Calculated properties

Calculations on the Nb_Hf-V_O associate in m-hafnium dioxide (charge 0, spin 1/2, on the O site with 4 Hf at a mean 2.20 Å, about C1 symmetry, nucleus: Hf with 7 O at 2.04 to 2.24 Å, 3.4 Å from the atom with the most spin) with HSE06 (remark: hardly checked against measurements for such a metal; the isotropic part lacks core polarization) yield a ¹⁷⁷Hf Fermi contact hyperfine interaction of 13.6 MHz and a ¹⁷⁷Hf dipolar HFC A_dip (A∥ = A_iso + 2A_dip) of 0.29 MHz.
Calculations on C on O's site next to Si on Hf's site in HfZrO4 in Pc (polar orthorhombic phase, Hf and Zr in alternate (001) planes, charge +1, spin 1/2, on the O site with 2 Hf and 1 Zr at a mean 2.11 Å, about C1 symmetry, nucleus: Hf with 7 O at 2.09 to 2.24 Å, 3.11 Å from the atom with the most spin) with PBEsol on HSE06 geometries (remark: the isotropic part lacks core polarization) yield a ¹⁷⁷Hf Fermi contact hyperfine interaction of 27.7 MHz and a ¹⁷⁷Hf dipolar HFC A_dip (A∥ = A_iso + 2A_dip) of 1.56 MHz.
Calculations on the P_Si-Ti_Hf associate in hafnon (hafnium orthosilicate) (charge 0, spin 1/2, about C2v symmetry, nucleus: Hf with 8 O at 2.11 to 2.27 Å, 3.71 Å from the atom with the most spin, mean of 2 alike) with r²SCAN on HSE06 geometries (remark: hardly checked against measurements for such a metal; the isotropic part lacks core polarization) yield a ¹⁷⁷Hf Fermi contact hyperfine interaction of 3.37 MHz and a ¹⁷⁷Hf dipolar HFC A_dip (A∥ = A_iso + 2A_dip) of 0.32 MHz.
Calculations on the Hf_Al-V_O associate in corundum (aluminium oxide) (charge -2, spin 1/2, about C1 symmetry, nucleus: Hf with 5 O at 2.10 to 2.33 Å, part of the defect and with the most spin) with r²SCAN on HSE06 geometries (remark: hardly checked against measurements for such a metal; the orbital term is left out, and may be large; the isotropic part lacks core polarization) yield a ¹⁷⁷Hf Fermi contact hyperfine interaction of 6.29 MHz and a ¹⁷⁷Hf dipolar HFC A_dip (A∥ = A_iso + 2A_dip) of -11.5 MHz.